DFT results

Compound & Case & Functional & Remark & Result \\
\hline
GaF3(01-12) at its fivefold site & ligand transfer F* + AlH(CH3)2 → H* + AlF(CH3)2, which hands H to a top Ga atom (originally bonded to 5 F), 2.01 nm² cell & r2SCAN+rVV10 & - & zero-point correction to the adsorption energy before reaction 0.1 eV; change in zero-point energy from the separated reactants to the separated products 0.03 eV \\
AlN(10-10), with one NH2 on each top Al and one H on each top N & reaction N-H* + SiCl4 → N-SiCl3* + HCl (first ligand exchange), 0.93 nm² cell & r2SCAN+rVV10 & - & zero-point energy correction to the adsorption energy before reaction 0.09 eV; zero-point correction to ΔE_rxn, from the separated reactants to the separated products -0.11 eV \\
bare amorphous Al2O3 & ligand transfer O* + BBr3 → O-BBr2* + Br*, which hands Br to a top Al atom (originally bonded to 3 O), 1.11 nm² cell & r2SCAN+rVV10 & one patch of a glass that a learned potential made & zero-point correction to the adsorption energy before reaction 0.03 eV; zero-point vibrational energy correction to the reaction energy, separated reactants to product 0.04 eV \\
hydroxylated m-HfO2(-111) with 2.3 terminal and 2.3 bridging OH groups per nm² & reaction O-H* + NiCp2 → O-Ni(C5H5)* + CpH (first ligand exchange), 1.31 nm² simulation cell & r2SCAN+rVV10 & - & zero-point energy correction to the adsorption energy before reaction 0.03 eV \\